Calculated properties

Calculations on CsRb2ZnF6 [P21/c] with DFT-r2SCAN yield a local magnetic moment on Zn of 0.27 μB.
Calculations on VCoNiAl [F-43m, #216] with DFT-r2SCAN yield a local magnetic moment on V of 1.03 μB, a local magnetic moment on Co of 1.33 μB and a local magnetic moment on Ni of 0.67 μB.
Calculations on RbCeSe4 [P4/nbm] with r²SCAN+rVV10 yield a local magnetic moment on Ce of 0.95 μB.
Calculations on NbMnCo2 [Fm-3m, #225] with DFT-r2SCAN yield a local magnetic moment on Nb of -0.21 μB, a local magnetic moment on Mn of 3.57 μB and a local magnetic moment on Co of 1.47 μB.
Calculations on Cs2TlPdF6 [Fm-3m, #225] with DFT-r2SCAN yield a local magnetic moment on Pd of 0.68 μB.
Calculations on CoNiPt2 [P4/mmm] with DFT-r2SCAN yield a local magnetic moment on Co of 2.19 μB, a local magnetic moment on Ni of 0.97 μB and a local magnetic moment on Pt of 0.39 μB.
Calculations on Mg3MnPd12 [P4/mmm] with DFT-r2SCAN yield a local magnetic moment on Mn of 4.17 μB.
Calculations on MnTiV4O12 [C2] with r²SCAN+U yield a local magnetic moment on Mn of 4.16 μB and a local magnetic moment on Ti of 0.04 μB.